First-principles data

At the r²SCAN level, MnPd14PtS16 (C2) shows a magnetization M of 0.0 μ_B/atom.
According to r²SCAN, La7NdBi7IO32 (P1) (no spin) has a theoretical density of 7.51 g cm⁻³.
At the r2SCAN+U, scaled to measurement level, AgMgCl3 (R-3) shows a Mn²⁺ luminescence energy from r2SCAN+U of 1.94 eV.
At the r²SCAN level, the (110) surface of Sc15Ru8Pt8Si (F-43m) shows a surface formation energy of 1.8 J/m².
At the r2SCAN+rVV10 level, the (101) surface of Cs6Pb5GaBr18 (P-1) (remark: perhaps lowered by a distortion) shows a surface formation energy of 0.2 J/m².
According to r2SCAN+rVV10, Os3Ge3As4 (Im-3m) has a theoretical density of 10.96 g cm⁻³, an energy above the convex hull of competing phases of 169 meV per atom, a crystal binding energy relative to isolated atoms of 5.02 eV atom⁻¹ and an electronic density of states at the Fermi level N(EF) of 0.21 per eV per atom.
At the r²SCAN level, CaNiO3 (Pnma) shows a theoretical density of 4.85 g cm⁻³, an energy above the convex hull of competing phases of 101 meV per atom and a crystal binding energy relative to isolated atoms of 4.88 eV atom⁻¹.
At the r²SCAN level, Al4SnSb2Te (P-42m) shows a theoretical density of 4.14 g cm⁻³, an energy above the convex hull of competing phases of 48 meV per atom and a crystal binding energy relative to isolated atoms of 3.33 eV atom⁻¹.
At the r2SCAN+rVV10 level, ScTe2 (Pa-3) shows a heat of formation of -1.0 eV atom⁻¹.
At the r²SCAN level, Ti6TlB11 (R3m) shows a heat of formation of -1.0 eV atom⁻¹.
According to r2SCANh, Rb4TiO4 (P-1) (remark: without LO-TO splitting) has a highest optical phonon frequency at Γ of 732 cm⁻¹.
At the r2SCAN+rVV10 level, a neutral vacant La site in La5IrAs4 (I4/m) shows a change in total cell magnetization due to one vacancy of 1 μ_B.